| Formula | Symmetry | Case | Theory | Remark | Result | measured |
|---|---|---|---|---|---|---|
| Ca2WO5 | C2, #5 | - | GGA-PBEsol | - | conduction-band effective mass 2.19 m_e | - |
| YZnGa3 (100) | I4mm, #107 | thickness t = 12.5 Å | DFT-LDA | - | DOS within ~0.2 eV of E_F 0.288 states/eV per atom | - |
| CuMnTe2 | P-4m2 | neutral Cu-on-Mn antisite, 32-atom cell | GGA-PBEsol | - | DOS within ~0.4 eV of E_F 0.487 states/eV per atom; spin polarization near the Fermi level 56.92 %; net magnetic moment of the simulation cell (spin only) 26 μB; maximum atom-resolved spin moment 3.895 μB | - |
| Sc8RuPtPd4Zn2 | C2/m | - | SevenNet-l3i5 (machine-learned potential) | - | mean atomic volume 18.2 Å3/atom | - |
| Cu4Al3 | R3, #146 | - | r²SCAN | - | ρ 6.214 g/cm3; mean nearest-neighbour distance 2.555 Å; unit-cell edge length a 6.962 Å; c-axis lattice parameter 6.400 Å; mean bond length at the Cu site for 12-fold coordination 2.623 Å | Cu4Al3 (ζ): density 5.6 g/cm³ |
| Hf2Pt8AlNi5 | P1 | far pair | r²SCAN | - | DOS within ~0.4 eV of E_F 0.647 states/eV per atom; spin polarization near the Fermi level -39.25 %; maximum atom-resolved spin moment 1.019 μB | - |
| Li4UO5 | I4/m | (110) surface, 4.7 Å film | PET-OMat-S (machine-learned potential) | - | surface energy σ 0.50 J/m^2 | - |
| Sr4CaB3N6 | Im-3m, #229 | P_N defect, 1 in every 12 substituted | r2SCAN+D4 | - | DOS within ~0.4 eV of E_F 0.288 states/eV per atom | - |
| WMoPtAl9 | P312, #149 | W_Al^{0} defect (site 2 of 4), supercell size: 36 atoms, reference: pure elements | optPBE-vdW | - | ΔE_f 1.05 eV | - |
| PbGe2Br6 | C2/m, #12 | 2D sheet, 2-layer | r²SCAN | - | theoretical smallest valence-to-conduction band gap at the same k-point 2.824 eV | - |
| TaMo2B2 | P4/mbm, #127 | - | r²SCAN | - | DOS within ~0.4 eV of E_F 0.437 states/eV per atom | - |
| Sr4Pd4Au4As4BiSb3 | I4mm | - | rVV10 | doubtful: it includes the strain energy of another functional's geometry | E_mix (ref. SrPdAuAsSb and SrPdAuAsBi, both P4/nmm) -1.946 meV/atom | - |
| Ba2TiRuO6 | Fm-3m, #225 | Ru_Ti^{0} defect, supercell size: 40 atoms, reference: pure elements | r²SCAN | - | ΔE_f 7.26 eV | - |
| Ta2Mo2CN | P-3m1, #164 | - | DFT-LDA | - | theoretical bandgap 0.00 eV | - |
| Cu2SiSeTe2 | Cmc2_1, #36 | - | M06-SX | - | theoretical bandgap 1.23 eV | - |
| CaMgGe (001) | P4/nmm, #129 | thickness t = 14.6 Å | HSE | - | EA 1.71 eV | - |